Simulation summary

Calculations on polar o-Hf0.5Zr0.5O2 with 3.12% of the cations replaced by Ba and 1.56% of the O sites left vacant as compensation (clamped to the polar phase's (111) plane at +3% biaxial strain, in its own lowest orientation, one quasi-random Zr16Hf15BaO63 cell) with PBEsol (remark: not checked against measurements) yield a film energy relative to the polar orthorhombic phase (Pca2_1) film of 0.0 meV per formula unit. Calculations on the P21/c monoclinic phase of HfO2 with Ce dopants occupying 12.5% of cation sites (clamped to the polar phase's (001) plane at +2% biaxial strain, in its own lowest orientation, one quasi-random Hf28Ce4O64 cell) with r2SCAN (remark: not checked against measurements) yield a film energy relative to the polar orthorhombic phase (Pca2_1) film of -65.1 meV per formula unit.